Simulation summary

## O-vacancy defect near the interface of an amorphous SiO₂ film on amorphous InGaZnO₄, z = 0.3 Å into a-SiO₂ (z = 0 at interface 1), bonding neighbors: 1 In, 1 Si, 1 Zn
hybrid DFT (HSE06) results
remark: one site in one model; a metastable level; this method missed its lab check; includes rebonding
vertical charge transition level above the VBM of amorphous InGaZnO₄ (charge 0 → +1): 0.69 eV
E_relax after vertical transition (0 → +1): 1.70 eV
mass-weighted displacement ΔQ between charge states +1 and 0: 9.4 amu^½ Å